Relaxed structures from a DFT study of the aqueous cleavage of the Hf-O bond of Hf(OH)3-OHf(OH)3 (a cluster model of HfO2) by water; 4 further explicit waters, hydrolysis

They can include metastable forms and fragments. Learned potentials proposed many of the starting structures.

The reactants' complex (16 H, 2 Hf and 12 O atoms, singlet), relaxed in B3LYP-D4 in a continuum of water:
30
pbc="F F F"
O -2.938 1.066 2.299
Hf -1.936 0.002 0.904
O -3.107 -1.634 0.983
O -2.677 0.769 -0.84
O -0.355 -0.881 -0.263
Hf 1.852 -0.846 -0.413
O 3.886 -0.744 -0.559
O 1.827 -2.657 -1.331
O -0.611 -0.861 2.547
O -0.778 1.466 -2.65
O 1.749 1.225 -0.076
O -0.468 1.722 1.028
O 1.39 -0.064 -2.533
O 1.728 -1.387 1.575
H -2.681 1.907 2.699
H -3.161 -2.273 1.706
H -3.443 1.36 -0.86
H 4.364 0.049 -0.28
H 1.838 -2.903 -2.264
H 0.342 -1.073 2.252
H -1.477 1.227 -1.98
H 1.283 -0.745 -3.215
H -0.723 -1.466 -0.943
H 1.966 1.87 -0.763
H -0.54 2.383 -2.449
H -0.309 2.111 1.9
H -0.55 -0.363 3.377
H 0.571 0.518 -2.584
H 0.455 1.577 0.583
H 2.504 -1.357 2.152

The products' complex (16 H, 2 Hf and 12 O atoms, singlet), relaxed in B3LYP-D4 in a continuum of water:
30
pbc="F F F"
O 1.952 -0.186 -0.721
Hf 1.126 0.558 -2.519
O 2.748 1.749 -2.749
O -0.55 -0.9 -2.056
O 0.004 1.636 -3.844
Hf -1.258 -0.489 1.919
O -0.028 -0.169 3.883
O -1.491 -2.326 2.741
O -0.024 1.833 -1.033
O 0.65 -1.377 1.089
O -0.291 1.293 1.477
O 1.642 -0.941 -3.794
O -2.035 -0.777 0.036
O -2.92 0.352 2.698
H 2.675 0.306 -0.307
H 3.569 1.617 -2.256
H -0.425 -1.836 -2.272
H -0.316 -0.655 4.672
H -0.865 -2.861 3.245
H -0.816 2.315 -1.312
H 0.715 -2.333 0.946
H -1.144 -0.854 -1.227
H -0.485 2.452 -3.678
H 0.485 1.634 1.943
H 1.192 -0.902 0.342
H 0.15 0.74 4.174
H -0.127 1.619 -0.041
H -2.941 -0.511 -0.176
H 2.429 -0.872 -4.352
H -3.621 -0.115 3.172

The products' complex (16 H, 2 Hf and 12 O atoms, singlet), relaxed in B3LYP-D4 in a continuum of water:
30
pbc="F F F"
O 2.101 -0.315 -0.405
Hf 1.26 1.076 -1.664
O 2.797 2.383 -1.55
O -0.476 -0.363 -1.81
O -0.025 2.515 -2.983
Hf -1.198 -1.427 2.119
O -2.989 -0.918 2.925
O -0.23 -1.405 3.919
O 0.036 1.937 -0.224
O -1.529 -3.426 2.065
O 0.679 -1.973 0.956
O 1.761 0.362 -3.491
O -0.252 0.618 1.966
O -1.913 -0.862 0.209
H 2.973 -0.169 -0.012
H 2.976 2.97 -0.804
H -1.072 -0.583 -0.988
H -3.777 -0.745 2.391
H 0.2 -0.659 4.356
H -0.795 2.394 -0.409
H -0.886 -4.09 1.783
H -0.387 -1.169 -2.339
H 0.323 2.747 -3.859
H 0.698 -2.818 0.483
H 1.246 -1.315 0.42
H -0.354 3.341 -2.592
H -0.136 1.14 1.095
H 0.473 0.867 2.557
H 1.215 0.214 -4.273
H -2.717 -0.328 0.157
